PBEsol gives In2VPO8 (Amm2) an electron effective mass of 0.52 m_e. PBE gives rhombohedral Na3SbSeS3 (R3m, No. 160) (-2.25% biaxial strain in the (0001) plane) (remark: doubtful) an electron effective mass of 0.83 m_e. PBE gives HfMoO5 (C2) an electron effective mass of 2.10 m_e. PBE gives monoclinic W2MoS5Se (Cm, No. 8) (+2% uniaxial strain along [010], other dimensions held) (remark: doubtful) an electron effective mass of 0.64 m_e. PBE predicts that monoclinic Lu4O3S3 (Cm, No. 8) (remark: doubtful) has an electron effective mass of 1.17 m_e. LDA gives hexagonal GePbC2 (P-6m2, No. 187) an electron effective mass of 0.16 m_e. PBE gives cubic perovskite LaAlO3 (+1.6% biaxial strain in the (001) plane, other dimensions held) an electron effective mass of 0.59 m_e. revPBE gives orthorhombic Sr2BiTaO6 (strontium bismuth tantalum oxide) (Pmm2, No. 25) (on the lattice of Ba2BiTaO6) (remark: doubtful) an electron effective mass of 3.48 m_e. PBE gives Cd5S2SeTe2 (I-4m2) an electron effective mass of 0.06 m_e. PBE predicts that orthorhombic CdSnMgO3 (cadmium tin magnesium oxide) (Pmm2, No. 25) has an electron effective mass of 0.40 m_e. r²SCAN+D3(BJ) predicts that orthorhombic ordered W0.25Mo0.75S2 (Pmm2, No. 25) (remark: doubtful) has an electron effective mass of 0.70 m_e. PBE predicts that MgZnSe2 (P3m1) (+2.25% uniaxial strain along [11-20], other dimensions held) has an electron effective mass of 0.13 m_e.